Task: estimate the RPBE result for the (10-10) surface of PtTl in P63/mmc.
Answer: work function 3.97 eV

Q: What does DFT-HSE06 give for trigonal FeGeSbO6 in P-31c?
A: The maximum magnetic moment on an individual atom is 4.14 μ_B, the Js is 0.00 T and the energy of the lowest non-ferromagnetic order relative to the ferromagnetic state is -16 meV per magnetic atom.

Q: What does G0W0 with the Wannier-Mott model (from r2SCAN) give for triclinic AgZn3InS5 in P1 (remark: with the binding by the Wannier-Mott model)?
A: The calculated G0W0+BSE optical gap is 2.54 eV and the lowest zero-momentum exciton energy EX (G0W0/BSE) is 2.54 eV.

Task: estimate the DFT-r2SCAN result for a (1 1 0)-oriented surface of cubic Ca3AsN in Pm-3m.
Answer: surface energy σ 0.91 J/m²

Q: What does DFT-r2SCAN give for orthorhombic Sc2Nb3Si3 in Cmcm?
A: The mean atomic volume is 17.3 Å³/atom.

Task: estimate the DFT-r2SCAN result for zirconium tin carbide MAX phase in P6_3/mmc.
Answer: weighted surface energy of the Wulff shape 1.75 J/m², Wulff area ratio A_{hkl}/A_total for the dominant form 42 %, flatness of the equilibrium crystal shape 1, elongation of the Wulff shape 1.25, degree of sphericity of the equilibrium crystal habit 0.94 and 5 nm particle formation energy -0.627 eV/atom

Task: estimate the DFT-r2SCAN result for a neutral Ga monovacancy in triclinic Ga27As25N2 in P1.
Answer: total magnetic moment change ΔM upon vacancy formation 0.33 μ_B

Task: estimate the DFT-r2SCAN result for the (10-17) surface of Y2Pt3Cu in R-3m.
Answer: work function 3.48 eV

Q: What does DFT (LDA) give for orthorhombic HfZr2N in Cmc2_1?
A: The formation enthalpy is -1.11 eV/atom.

Task: estimate the r2SCAN+rVV10 result for Y2Te3 in Fddd.
Answer: net magnetization 0.00 Bohr magnetons per atom

Q: What does DFT-HSE06 give for rhombohedral CoSnF6 in R-3?
A: The calculated lowest direct bandgap is 4.09 eV and the bandgap calculated with spin–orbit coupling (SOC) is 4.07 eV.

Task: estimate the RPBE result for a (0 1 0)-oriented surface of orthorhombic Ho2Nb3Si4 in Pnma.
Answer: adsorption energy of atomic nitrogen at the GGA-RPBE level -0.90 eV, RPBE adsorption energy of NH -0.68 eV and DFT-RPBE adsorption energy of atomic nitrogen minus that of NH -0.22 eV

Q: What does DFT-r2SCAN give for hexagonal TiMnGe in P-62m?
A: The net magnetization is 0.86 Bohr magnetons per atom.

Task: estimate the r2SCAN+rVV10 result for a (1 0 0)-oriented surface of monoclinic AsTeSe4 in C2/m.
Answer: work function 5.55 eV

Task: estimate the DFT-r2SCAN result for NdCr2B6 in Immm.
Answer: modulus of elasticity in shear 187 GPa and Young's modulus E 429 GPa

Task: estimate the r2SCAN+rVV10 result for sulvanite Cu3NbTe4 in P-43m.
Answer: formation enthalpy -0.10 eV/atom